Ca2Mg3La (space group P4/mmm), (101) surface, 11.1 Å film by HSE12s => calculated E_gap 0.0 eV
rhombohedral CdZn6Se3Te4 (space group R3m), neutral tellurium antisite on the selenium site (Te_Se) (site 1 of 3), 42-site supercell by r2SCAN0 => calculated largest eigenvalue gap in the neighborhood of the Fermi level 2.056 eV, calculated gap between the highest occupied and lowest unoccupied levels 2.056 eV
tetragonal Ta2Ru3In (space group P4/mmm) by r2SCAN+SOC => mean density of states in a window of roughly ±0.4 eV centred on EF 0.748 states/eV per atom
trigonal YF3 (space group P-3c1) by DFT (LDA) => calculated largest eigenvalue gap in the neighborhood of the Fermi level 7.558 eV, calculated gap between the highest occupied and lowest unoccupied levels 7.558 eV
tetragonal Cu3AsSe4 (space group I-42m) by MVS (remark: doubtful: the average over energy may be far from the value at the Fermi level itself, and can even change the other way) => mean density of states in a window of roughly ±0.4 eV centred on EF 0.274 states/eV per atom
orthorhombic InAlO3 (space group Cmc2_1) by rev-vdW-DF2 => E_f -2.4 eV per atom
tetragonal Pt4Ni4Ga (space group I4/mmm), (110) face, thickness t = 11.1 Å by DFT (r2SCAN) (remark: doubtful) => γ_surf 2.0 J/m²
tetragonal PdNiCuGa (space group I-4m2), tin-for-gallium substitution (Sn_Ga), site fraction 1/8 by HSEsol => mean density of states in a window of roughly ±0.4 eV centred on EF 0.224 states/eV per atom
SrCaSn2Te4 (space group P2/m) by DFT (r2SCAN) => cell parameter a 7.932 Å, b lattice parameter 4.577 Å, length of lattice vector c 7.989 Å
trigonal Zr8In2C3N3 (space group P-3m1), neutral zirconium antisite on the indium site (Zr_In), 48-site supercell by HISS => mean density of states in a window of roughly ±0.4 eV centred on EF 0.253 states/eV per atom
orthorhombic TaCo (space group Cmcm) by PET-OMAD-S (machine-learned potential) => atomic volume 14 A^3/atom
orthorhombic Cr9CoIr2 (space group Immm) by DFT-PBEsol => mean Co–neighbor distance (14 nearest neighbors) 2.618 Å
monoclinic ZnHg2Se3 (space group Cm) by hybrid DFT (HSE06) => atomic volume 27 A^3/atom
tetragonal Pd5CdP (space group P4/mmm), sulfur-for-phosphorus substitution (S_P), site fraction 1/4 by DFT-PBEsol => mean density of states in a window of roughly ±0.4 eV centred on EF 0.385 states/eV per atom
Y3Pt2Ni (space group P4/mmm), Cu substituting for Ni, 11.1% Cu by hybrid DFT (HSE06) (remark: doubtful: the k-mesh, or the interpolation on it, may be too coarse) => mean density of states in a window of roughly ±0.4 eV centred on EF 0.436 states/eV per atom
trigonal SrGa2Si2 (space group P-3m1), (11-20) face, thickness t = 8.4 Å by sX-LDA (remark: doubtful: the gap is so narrow that the bands may be crossed or inverted) => calculated E_gap 0.1 eV
monoclinic SrAgCrSe3 (space group P2_1/m), bromine-for-selenium substitution (Br_Se) (next to 3 Ag and 1 Cr), x_Br = 16.7% by DFT (r2SCAN) => cell parameter a 8.015 Å, b lattice parameter 3.900 Å, length of lattice vector c 9.697 Å, mean distance between the dopant and its 4 nearest neighbours 3.000 Å, ΔV_atom/V_atom 7.507 %
β-Al2TiO5, tantalum-for-titanium substitution (Ta_Ti), site fraction 1/6 by DFT (r2SCAN) => substitution energy 1.8 eV
antifluorite Rb2O, (110) face, thickness t = 14.2 Å by TM => electron affinity 1.4 eV
rhombohedral HNiOCl (space group R3m), (010) face, thickness t = 8.1 Å by HISS (remark: doubtful: it includes the strain energy of another functional's geometry) => γ_surf 0.4 J/m²
rhombohedral ScHfP2 (space group R-3m), (11-20) face, thickness t = 12.9 Å by DFT-PBEsol => γ_surf 1.8 J/m²
tetragonal MnAlSi (space group I4mm), bismuth-for-silicon substitution (Bi_Si), site fraction 1/16 by N12-SX (remark: doubtful) => net spin magnetic moment per cell 0.250 μ_B, largest on-site spin moment 0.082 μ_B
rhombohedral Hf2ZrC2 (space group R-3m), boron-for-carbon substitution (B_C), site fraction 1/14 by DFT (r2SCAN) => mean density of states in a window of roughly ±0.4 eV centred on EF 0.461 states/eV per atom
hexagonal Ti4CrAlN2 (space group P-6m2) by DFT-PBEsol => bulk elastic modulus 157 GPa